First-principles data

Al₄Ni₃Rh (No. 123), point defect Pd_Rh, 1 in 4 by r²SCAN → substitution energy 0.66 eV
Ru₃ScTi₂ (No. 123), point defect Ni_Ru (next to 6 Ru and 8 Ti), 1 in 12 by GGA-PBEsol → substitution energy 0.54 eV
Mo₃O₈Zn₂ (No. 186), point defect Si_O (next to 2 Mo and 1 Zn), 1 in 16 by HSE (remark: doubtful: it includes the strain energy of another functional's geometry) → substitution energy 4.01 eV
Cd₂CsRbSb₂ (No. 99), point defect Li_Cd, 1 in 8 by r²SCAN → substitution energy -0.49 eV
In₂Pt₃ (No. 194), point defect Sr_In (site 1 of 3), 1 in 16 by HSE (remark: doubtful) → substitution energy 0.46 eV
Al₂Ru (No. 70), point defect Au_Al, 1 in 16 by HSE (remark: doubtful: it includes the strain energy of another functional's geometry) → substitution energy 2.61 eV
A15 Mo₃Sn, point defect Al_Mo, 1 in 24 by GGA-PBEsol → substitution energy 0.47 eV
Ca₄Ni (No. 166), point defect Cu_Ni, 1 in 7 by HSE → substitution energy 0.09 eV
Cu₂SSe₃SiZn (No. 8), point defect In_Zn, 1 in 4 by GGA-PBEsol → substitution energy 1.17 eV
Ga₂N₄SnZn (No. 25), point defect Pb_Sn, 1 in 4 by DFT-LDA (remark: doubtful: it includes the strain energy of another functional's geometry) → substitution energy 1.92 eV
Ti2ZnSn (I4/mmm), Zr substituting for Ti, 1 in 18 by HSE → substitution energy -0.10 eV
TaW3Se6Te2 (P-6m2), Nb substituting for W (next to 3 Se and 3 Te), 1 in 9 by rVV10 → substitution energy -1.02 eV
Hg₃S₄Sn (No. 121), point defect Cu_Sn, 1 in 4 by PET-OMAD-S (machine-learned potential) → substitution energy -0.52 eV
C₄Hf₈N₃ (No. 12), point defect Nb_Hf (next to 4 C and 1 N), 1 in 16 by SevenNet-l3i5 (machine-learned potential) → substitution energy 0.70 eV
As₂O₃, point defect Si_As (site 2 of 2) in a sheet, 1 in 8 by r2SCAN+D3(BJ) → substitution energy -1.57 eV
Ag₃SiTe₄ (No. 121), point defect I_Te, 1 in 16 by OFR2 (remark: doubtful: it includes the strain energy of another functional's geometry) → substitution energy -0.40 eV